Calculated properties

Q: What does DFT (r2SCAN) give for a Li interstitial defect adjacent to Ti substituting for Hf in m-HfO₂ (lowest-energy structure taken separately for each charge) (remark: not checked against measurements)?
A: The lowest principal value of the elastic dipole tensor for q = +1, E_F = E_VBM (positive = expansive) is -10.0 eV, the intermediate principal value of the force dipole tensor (elastic dipole, positive for dilation of the crystal) in the +1 charge state, E_F at the valence band top is -1.6 eV and the most positive principal value of the elastic dipole tensor for charge state +1, Fermi level pinned at the VBM (positive for an expansive defect) is 1.1 eV.

Task: estimate the rev-vdW-DF2 result for the reaction Ir(MeCp)(chd)* → Ir(MeCp)* + chd* on Ir(111) precovered with 1.2 (MeCp) per nm² (1.61 nm² cell, chd: 1,3-cyclohexadiene) (remark: this method missed its lab check on clean surfaces' barriers; the path may rise further; any barrier to entering the layer is left out; only an estimate, as no saddle converged).
Answer: E_a,app (from the gas-phase reactant) 0.11 eV

Q: What does ωB97X-D3(BJ) give for gaseous IrH(hfac)(OH)(CO) (hfac: hexafluoroacetylacetonate)?
A: The permanent electric dipole moment (μ) is 1.56 D.

Task: estimate the PBE0-D3(BJ)/SMD//B3LYP-D4 result for HF(aq) with H₃O⁺(aq) cleaving the Si-Si bond of SiH₂-Si on an edge of a ten-atom silicon cluster capped with H modelling a (100) surface (3 extra explicit H2O, [preassociated etchant] = 1 M, direct route, no adduct) (remark: this method missed its lab check).
Answer: complexation free energy at 25 °C (reactant complex minus separated reactants) 25.5 kJ mol⁻¹, ΔG‡ relative to separated reactants (Si-F forming, Si-Si breaking, 4 H transfers, 25 °C) 135.4 kJ mol⁻¹ and Gibbs free energy change from the separated reactants to the product complex at 25 °C -9.3 kJ mol⁻¹

Task: estimate the HISS result for an interstitial O₂ molecule in amorphous In-Ga-Zn oxide (In:Ga:Zn = 2:1:2) (remark: a learned potential made the glass; not checked against measurements, and a related check on crystals missed).
Answer: standard deviation of the effective U across sites neighboring voids 0.48 eV

Q: What does r²SCAN with semicore states give for an O atom (bonded to 4 In at 2.19 to 2.36 Å) in amorphous In-Ga-O with In:Ga = 3:1 (pristine structure from quench run 6) (remark: such values missed their lab check; a learned potential made the glass)?
A: The C_Q (e²qQ/h) of ¹⁷O is -2.73 MHz.

Task: estimate the HSE06 on r²SCAN geometries result for an O atom (bonded to 2 Ga and 1 Zn; 3.54 Å from the defect) at interstitial H (charge +1; as a hydroxyl; nearest metals Ga at 2.4 Å, Ga at 2.5 Å, Ga at 2.6 Å, Zn at 2.9 Å and Zn at 3.1 Å) in amorphous Ga-Zn-O with Ga:Zn = 1:1 (remark: such values missed their lab check; a learned potential made the glass; includes a lasting rearrangement of the glass).
Answer: C_Q (e²qQ/h) of ¹⁷O 5.50 MHz

Q: What does DFT (r2SCAN) give for Zr substituting for Si adjacent to Ga substituting for Si in quartz (O₂Si) (P3₂21) (μ_tot(q = 0) = 1 μB, μ_tot(q = -1) = 0 μB) (remark: the pair isn't bound at some charges; such energies were too low in their lab check)?
A: The vertical emission energy for radiative electron capture at charge state 0 is 4.25 eV and the vertical photoionization energy for hole emission from charge state 0 is 2.36 eV.

Task: estimate the r²SCAN+rVV10 result for a neutral P atom on C's site in bare diamond(001)-2×1 (1.01 nm² surface cell) (remark: this method missed its lab check; a carrier lies partly on the slab's underside; a structure isn't fully relaxed; its electronic state is in doubt; the reference's carrier lies at the surface, so it depends on that one's depth).
Answer: energy of the atom in the second layer relative to the ninth layer -3.40 eV

Q: What does HSE06 on r²SCAN geometries give for a Ga atom (bonded to 4 O; 3.05 Å from the defect) at interstitial H (charge +1; as a hydroxyl; nearest metals In at 2.7 Å, In at 2.8 Å, Zn at 2.8 Å, Zn at 2.8 Å and Ga at 3.1 Å) in amorphous indium gallium zinc oxide with an atomic ratio of In:Ga:Zn = 2:1:3 (remark: such values missed their lab check; a learned potential made the glass; includes a lasting rearrangement of the glass; the sign means little, as η is near 1)?
A: The C_Q (e²qQ/h) of ⁷¹Ga is 13.2 MHz.

Task: estimate the r²SCAN+rVV10 result for the reaction Al-N + NH3 → Al-NH2 + H-N of one molecule with one Al-N bond in amorphous Al3O3N (at one 1.91 Å bond picked as typical, with the attacked Al bonded to 1 O and 3 N, and the leaving N to 4 Al at angles of 87°, 113° and 114° to the bond) (remark: a learned potential made the glass; other bonds change too).
Answer: ZPE correction to the energy of the unreacted molecule next to the bond (relative to the free gas and bare glass) 0.16 eV

Q: What does HSE06 ΔSCF on r²SCAN+rVV10 geometries give for a surface C atom (bonded to H and 3 Si; level with the adsorbate-free surface's top heavy atom) beside reacted acetylacetone (enol) (split into C5H7O2 (on C and Si) and H (on C)) on adsorbate-free 4H-SiC(112̄0) surface (surface coverage 0.93 nm⁻²) (remark: other products may be lower)?
A: The C 1s binding energy (referenced to the vacuum level of the adsorbate-free surface, calibrated to one measured line) is 288.63 eV and the binding energy offset of the carbon 1s photoemission peak from the substrate's own peak is 0.74 eV.

Task: estimate the hybrid DFT (HSE06) result for chlorine interstitial (Cl_i) in amorphous In-Ga oxide with In:Ga = 1:1 (remark: a learned potential made the glass; not checked against measurements; a lower hop is often missed; one hop doesn't show how mobile it is).
Answer: site-to-site standard deviation of the lowest single-hop migration barrier of Cl in charge state -1 0.67 eV

Task: estimate the LAK on r²SCAN geometries result for an In atom (bonded to 4 O; 3.88 Å from the defect) at interstitial H (charge +1; as a hydroxyl; nearest metals Zn at 2.3 Å, Zn at 2.4 Å, Ga at 2.8 Å, Zn at 3.1 Å and Ga at 3.2 Å) in amorphous In-Ga-Zn oxide (In:Ga:Zn = 1:1:2) (remark: such values missed their lab check, which had only other elements; a learned potential made the glass; the sign means little, as η is near 1).
Answer: C_Q(¹¹⁵In) -174 MHz

Task: estimate the optB86b-vdW on r²SCAN geometries result for vacancy-mediated migration of La in AlIr (Pm3̄m) (on the Ir sublattice, in a pair with one Ir vacancy) (remark: not checked against measurements; may not be converged with the cell's size; the host rearranges differently round the pair and the lone vacancy).
Answer: E_b(solute–vacancy), with E_b > 0 for attraction 0.87 eV

Task: estimate the LAK on r²SCAN geometries result for an In atom (bonded to 6 O at 2.07 to 2.37 Å) in amorphous In-Zn oxide (In:Zn = 1:3) (defect-free, quenched sample 6) (remark: such values missed their lab check, which had only other elements; a learned potential made the glass).
Answer: C_Q(¹¹⁵In) -228 MHz